Al in Fm-3m, cleavage through a sheet of Pd on Al sites in the (111) plane, 3.63 Pd per nm² or 1 per 4 primitive cells of the plane, neutral cell, cut between atomic planes 2.30 Å apart by RPBE on rescaled r²SCAN geometries (remark: not checked against measurements) → change in the rigid work of separation per Pd atom (from the pure crystal's) 0.02 eV, peak traction (in rigid separation, estimated at r2SCAN's peak opening) 11.3 GPa, relative change in the peak traction (from the pure crystal's, estimated at r2SCAN's peak opening) 4.4 %
hexagonal cobalt metal (Co) in P63/mmc, No. 194, (0001) cleavage through a layer of substitutional Pd on Co sites, 1 Pd per 4 primitive in-plane unit cells (planar density 4.78 × 10¹⁴ cm⁻²), electrically neutral cell, fracture plane between layers initially 1.98 Å apart by r²SCAN+rVV10 on rescaled PBEsol geometries (remark: not checked against measurements) → change in the rigid work of separation per Pd atom (from the pure crystal's) -0.47 eV, peak traction (in rigid separation, estimated at PBEsol's peak opening) 33.8 GPa, relative change in the peak traction (from the pure crystal's, estimated at PBEsol's peak opening) -8.4 %